At the r2SCAN on HSE06 geometries level, Cd at a substitutional site in silicon-I (charge 0, spin 1, about C3v symmetry, nucleus: Si with 4 Si at 2.35 to 2.36 Å, 3.71 Å from the atom with the most spin, mean of 3 alike) (remark: the ground state is unsure) shows an integrated spin magnetization in the atom's Voronoi volume of 0.024 electrons.